First-principles data

scheelite-type AgTcO4 (112) by HSE06, as a correction to r²SCAN+rVV10 (remark: about 0.6 eV less on a face of like energy) → E_vac − E_VBM (HSE06) 8.01 eV, E_vac − EC (HSE06) 5.46 eV
BaIn2Te4 (011) (No. 66) by HSE06, as a correction to r²SCAN+rVV10 → E_vac − E_VBM (HSE06) 5.79 eV, E_vac − E_CBM (HSE06, most stable face) 4.24 eV
AgAlTe2 (110) (No. 122) by HSE06, as a correction to r²SCAN+rVV10 → E_vac − E_VBM (HSE06) 5.64 eV, E_vac − EC (HSE06) 3.33 eV
BiInSe (100) (No. 62), atoms: as cut by HSE06, as a correction to r²SCAN+rVV10 → E_vac − E_VBM (HSE06) 5.07 eV, E_vac − EC (HSE06) 4.04 eV
MgHg2CdS4 (001) (No. 121) by HSE06, as a correction to r²SCAN+rVV10 → E_vac − E_VBM (HSE06) 6.38 eV, E_vac − E_CBM (HSE06, most stable face) 4.65 eV
ZnCN2 (110) (No. 122) by HSE06, as a correction to r²SCAN+rVV10 → E_vac − E_VBM (HSE06) 7.49 eV, E_vac − EC (HSE06) 2.55 eV
Hg3BeSe4 (001) (No. 121) by HSE06, as a correction to r²SCAN+rVV10 → E_vac − E_VBM (HSE06) 5.59 eV, E_vac − E_CBM (HSE06, most stable face) 4.79 eV
Ga3SiCN3 (010) (No. 31), against: TiO2 by HSE06, as a correction to r²SCAN+rVV10 → E_vac − E_VBM (HSE06) 6.13 eV, E_vac − EC (HSE06) 2.47 eV
O3-NaCrO2 (R-3m), (10-14) surface by HSE06, as a correction to r²SCAN+rVV10 → E_vac − E_VBM (HSE06) 5.03 eV, E_vac − E_CBM (HSE06, most stable face) 0.15 eV
MnCr2O4 (310) (No. 227) by HSE06, as a correction to r²SCAN+rVV10 → E_vac − E_VBM (HSE06) 5.87 eV, E_vac − EC (HSE06) 2.06 eV
Bi2AsS2 (C2/m), (20-1) surface by HSE06, as a correction to r²SCAN+rVV10 → E_vac − E_VBM (HSE06) 4.25 eV, E_vac − EC (HSE06) 3.64 eV
Cu2ZnSiTe4 (100) (No. 121) by HSE06, as a correction to r²SCAN+rVV10 (remark: a learned potential puts a cut that couldn't be used 0.05 J/m² lower) → E_vac − E_VBM (HSE06) 6.09 eV, E_vac − EC (HSE06) 4.92 eV
defect chalcopyrite CdGa2Te4 (102) by HSE06, as a correction to r²SCAN+rVV10 → E_vac − E_VBM (HSE06) 5.70 eV, E_vac − E_CBM (HSE06, most stable face) 3.87 eV
Sn4(CO3)Br6·H2O (P21/m), (010) surface by HSE06, as a correction to r²SCAN+rVV10 → E_vac − E_VBM (HSE06) 6.74 eV
LaPrCr2O6 (Pmc21), (010) surface by HSE06, as a correction to r²SCAN+rVV10 (remark: 4f levels left out) → E_vac − E_VBM (HSE06) 6.19 eV, E_vac − EC (HSE06) 1.77 eV
CuZn2GaTe4 (I-42m), (110) surface by HSE06, as a correction to r²SCAN+rVV10 → E_vac − E_VBM (HSE06) 5.36 eV, E_vac − E_CBM (HSE06, most stable face) 3.59 eV